According to r2SCAN, RbTbP4O12 (space group P21/c, no. 14) has an electron effective mass of 0.54 m_0.